Calculated properties

Ru2MoV3 in Cmmm, orthorhombic | DFT-r2SCAN | real relative permittivity (n² − k²) at 633 nm 4.9 | imaginary permittivity ε″ at 633 nm 36
V2FeCo9 in P4/mmm | DFT-r2SCAN | real relative permittivity (n² − k²) at 633 nm -10 | imaginary permittivity ε″ at 633 nm 35
Ga8Pd2Ir in C2/m, monoclinic | DFT-r2SCAN | real relative permittivity (n² − k²) at 633 nm -5.9 | imaginary permittivity ε″ at 633 nm 22
Ga3Zn5Sr2 in P-4m2, tetragonal | DFT-r2SCAN | real relative permittivity (n² − k²) at 633 nm -5.3 | imaginary permittivity ε″ at 633 nm 25
Au2Ag3Sr2 in C2/m, monoclinic | DFT-r2SCAN | real relative permittivity (n² − k²) at 633 nm -10 | imaginary permittivity ε″ at 633 nm 13
In6Zr5Hf in Immm, orthorhombic | DFT-r2SCAN | real relative permittivity (n² − k²) at 633 nm 3.2 | imaginary permittivity ε″ at 633 nm 17
BaSrPt in P3m1 | r²SCAN+rVV10 | real relative permittivity (n² − k²) at 633 nm -3.3 | imaginary permittivity ε″ at 633 nm 7.0
Sn3Ga2La3 in Cmcm, orthorhombic | DFT-r2SCAN | real relative permittivity (n² − k²) at 633 nm 4.2 | imaginary permittivity ε″ at 633 nm 23
Pd2P in Pnma, orthorhombic | DFT-r2SCAN | real relative permittivity (n² − k²) at 633 nm -3.2 | imaginary permittivity ε″ at 633 nm 20
ordered Zr0.5Ti0.5Ni in P2_1/m, monoclinic | DFT-r2SCAN | real relative permittivity (n² − k²) at 633 nm 1.8 | imaginary permittivity ε″ at 633 nm 23
Al5Au5La2 in Pmmm, orthorhombic | DFT-r2SCAN | real relative permittivity (n² − k²) at 633 nm -4.3 | imaginary permittivity ε″ at 633 nm 23
Zr4C2O in C2/m, monoclinic | DFT-r2SCAN | real relative permittivity (n² − k²) at 633 nm 1.9 | imaginary permittivity ε″ at 633 nm 17
PtSrSi2 in R-3m, rhombohedral | DFT-r2SCAN | real relative permittivity (n² − k²) at 633 nm -0.41 | imaginary permittivity ε″ at 633 nm 9.6
Zn2Cu3Si in P6_3/mmc, hexagonal | DFT-r2SCAN | real relative permittivity (n² − k²) at 633 nm -4.7 | imaginary permittivity ε″ at 633 nm 37
PdNiFe2N in P4/mmm, tetragonal | DFT-r2SCAN | real relative permittivity (n² − k²) at 633 nm 0.91 | imaginary permittivity ε″ at 633 nm 17
SnZn4Ag5 in P4/mmm, tetragonal | DFT-r2SCAN | real relative permittivity (n² − k²) at 633 nm -19 | imaginary permittivity ε″ at 633 nm 11
Zn2Zr2Mg in Cmmm, orthorhombic | DFT-r2SCAN | real relative permittivity (n² − k²) at 633 nm -4.1 | imaginary permittivity ε″ at 633 nm 24
Zr2PdCu3Al2 in P3m1 | DFT-r2SCAN | real relative permittivity (n² − k²) at 633 nm 7.9 | imaginary permittivity ε″ at 633 nm 19
Ga6InZn2 in C2/m, monoclinic | DFT-r2SCAN | real relative permittivity (n² − k²) at 633 nm -43 | imaginary permittivity ε″ at 633 nm 31
CaRhCu in Imma | DFT-r2SCAN | real relative permittivity (n² − k²) at 633 nm -3.5 | imaginary permittivity ε″ at 633 nm 19
Zn2IrSc in I4/mmm, tetragonal | DFT-r2SCAN | real relative permittivity (n² − k²) at 633 nm 15 | imaginary permittivity ε″ at 633 nm 14
Ag2Zn3Al7 in P2/m | DFT-r2SCAN | real relative permittivity (n² − k²) at 633 nm -39 | imaginary permittivity ε″ at 633 nm 33
Zr3Pd2PtGa3 in P-6 | DFT-r2SCAN | real relative permittivity (n² − k²) at 633 nm 7.9 | imaginary permittivity ε″ at 633 nm 28
Ga2InCu in Cmcm, orthorhombic | DFT-r2SCAN | real relative permittivity (n² − k²) at 633 nm -38 | imaginary permittivity ε″ at 633 nm 24